According to PBEsol on HSE06 geometries, an Y–Zr defect pair (Y_{Hf}–Zr_{Hf}) in polar orthorhombic hafnium(IV) oxide in Pca21 (charge 0, spin 1/2, about C1 symmetry, nucleus: Hf with 7 O at 2.03 to 2.25 Å, 2.25 Å from the atom with the most spin) (remark: the electron may be partly the host's own; the isotropic part lacks core polarization) has a Hf-177 isotropic HFCC of -7.48 MHz and an axial part (A∥ − A_iso)/2 of the ¹⁷⁷Hf hyperfine tensor of 0.42 MHz.